{"formula": "amorphous oxide of In and Zn in the atomic ratio 5:1", "case": "O atom (bonded to 4 In; 2.76 Å from the defect) at interstitial H (charge -1; as H on metal; nearest metals Zn at 1.7 Å, In at 1.9 Å, In at 2.3 Å, In at 3.1 Å and In at 3.4 Å)", "xc": "HSE06 on r²SCAN geometries", "remark": "such values missed their lab check; a learned potential made the glass; usually not the lowest form at this charge", "¹⁷O quadrupolar coupling constant C_Q [MHz]": -1.17}
{"formula": "amorphous In-Ga-Zn oxide (In:Ga:Zn = 2:3:1)", "case": "O atom (bonded to 2 Ga and 1 Zn; 3.40 Å from the defect) at an O vacancy (charge 0; the missing O was bonded to 3 In and 1 Ga; nearest metals In at 1.7 Å, In at 2.3 Å, Ga at 2.5 Å, Ga at 2.8 Å and In at 2.8 Å)", "xc": "HSE06 on r²SCAN geometries", "remark": "such values missed their lab check; a learned potential made the glass", "¹⁷O quadrupolar coupling constant C_Q [MHz]": 5.63}
{"formula": "amorphous oxide of In and Zn in the atomic ratio 1:1", "case": "O atom (bonded to 2 In and 2 Zn; 3.80 Å from the defect) at interstitial H (charge -1; as a hydroxyl; nearest metals Zn at 2.3 Å, In at 2.5 Å, Zn at 2.5 Å, Zn at 2.7 Å and In at 3.0 Å)", "xc": "LAK on r²SCAN geometries", "remark": "such values missed their lab check; a learned potential made the glass; it may ionize in a larger cell; metals trap two of the electrons, and in HSE06 such forms are almost never as stable as charge +1; includes a lasting rearrangement of the glass", "¹⁷O quadrupolar coupling constant C_Q [MHz]": 2.06}
{"formula": "amorphous In-Zn oxide (In:Zn = 1:3)", "case": "O atom (bonded to 1 In and 3 Zn at 1.98 to 2.06 Å), defect-free, quenched sample 7", "xc": "LAK on r²SCAN geometries", "remark": "such values missed their lab check; a learned potential made the glass; the sign means little, as η is near 1", "¹⁷O quadrupolar coupling constant C_Q [MHz]": 1.21}
{"formula": "amorphous oxide of In and Zn in the atomic ratio 2:1", "case": "O atom (neighbours In at 2.16 Å (which has 4 O), In at 2.18 Å (5 O), In at 2.21 Å (6 O), In at 2.21 Å (6 O); 2.53 Å from the defect) at an O vacancy holding one H (charge -1; as H on metal; the missing O was bonded to 3 In; nearest metals In at 1.7 Å, In at 2.3 Å, In at 2.5 Å, In at 3.0 Å and In at 3.0 Å)", "xc": "r2SCAN", "remark": "such values missed their lab check; a learned potential made the glass; the structure isn't a minimum in HSE06; it may ionize in a larger cell; metals trap two of the electrons, and in HSE06 such forms are almost never as stable as charge +1", "¹⁷O quadrupolar coupling constant C_Q [MHz]": 1.66, "EFG asymmetry parameter η": 0.46}
{"formula": "amorphous oxide of Ga and Zn in the atomic ratio 1:2", "case": "O atom (bonded to 2 Ga and 2 Zn; 3.52 Å from the defect) at interstitial H (charge -1; as a hydroxyl; nearest metals Zn at 2.5 Å, Ga at 2.5 Å, Zn at 2.6 Å, Zn at 2.7 Å and Zn at 3.0 Å)", "xc": "HSE06 on r²SCAN geometries", "remark": "such values missed their lab check; a learned potential made the glass; metals trap two of the electrons, and in HSE06 such forms are almost never as stable as charge +1; includes a lasting rearrangement of the glass", "¹⁷O quadrupolar coupling constant C_Q [MHz]": -3.05}
{"formula": "amorphous In-Ga oxide (In:Ga = 1:2)", "case": "O atom (bonded to 3 In and 1 Ga; 3.03 Å from the defect) at an O vacancy (charge +2; the missing O was bonded to 2 In and 1 Ga; nearest metals Ga at 2.2 Å, In at 2.5 Å, Ga at 2.5 Å, In at 2.9 Å and In at 3.5 Å)", "xc": "HSE06 on r²SCAN geometries", "remark": "such values missed their lab check; a learned potential made the glass", "¹⁷O quadrupolar coupling constant C_Q [MHz]": 2.69}
{"formula": "amorphous Ga-Zn oxide (Ga:Zn = 2:1)", "case": "O atom (bonded to 3 Ga; 3.32 Å from the defect) at an O vacancy (charge +2; the missing O was bonded to 2 Ga and 2 Zn; nearest metals Ga at 2.2 Å, Zn at 2.4 Å, Ga at 2.4 Å, Zn at 2.7 Å and Zn at 2.8 Å)", "xc": "LAK on r²SCAN geometries", "remark": "such values missed their lab check; a learned potential made the glass", "¹⁷O quadrupolar coupling constant C_Q [MHz]": 4.99}
{"formula": "a-InGaZnO (In:Ga:Zn = 1:4:1)", "case": "O atom (neighbours Ga at 1.83 Å (which has 4 O), Ga at 1.85 Å (4 O), In at 2.24 Å (5 O); 2.34 Å from the defect) at an O vacancy (charge +2; the missing O was bonded to 2 Ga and 1 Zn; nearest metals Ga at 2.1 Å, Ga at 2.4 Å, Ga at 2.8 Å, Ga at 3.0 Å and Zn at 3.2 Å)", "xc": "LAK on r²SCAN geometries", "remark": "such values missed their lab check; a learned potential made the glass", "¹⁷O quadrupolar coupling constant C_Q [MHz]": 5.63, "EFG asymmetry parameter η": 0.17}
{"formula": "amorphous In2O3", "case": "O atom (bonded to 3 In; 3.21 Å from the defect) at an O vacancy holding one H (charge +1; as H on metal; the missing O was bonded to 4 In; nearest metals In at 2.1 Å, In at 2.1 Å, In at 2.4 Å, In at 2.5 Å and In at 3.5 Å)", "xc": "HSE06 on r²SCAN geometries", "remark": "such values missed their lab check; a learned potential made the glass", "¹⁷O quadrupolar coupling constant C_Q [MHz]": 6.12}
{"formula": "amorphous In-Ga oxide (In:Ga = 2:1)", "case": "O atom (bonded to 2 In and 1 Ga at 1.98 to 2.16 Å), defect-free, quenched sample 4", "xc": "r²SCAN with semicore states", "remark": "such values missed their lab check; a learned potential made the glass", "¹⁷O quadrupolar coupling constant C_Q [MHz]": 4.47}
{"formula": "amorphous In-Ga oxide (In:Ga = 1:1)", "case": "O atom (bonded to 2 In and 2 Ga; 3.23 Å from the defect) at interstitial H (charge -1; as H on metal; nearest metals Ga at 1.8 Å, In at 2.1 Å, In at 2.3 Å, In at 3.0 Å and Ga at 3.3 Å)", "xc": "LAK on r²SCAN geometries", "remark": "such values missed their lab check; a learned potential made the glass; usually not the lowest form at this charge", "¹⁷O quadrupolar coupling constant C_Q [MHz]": 2.35}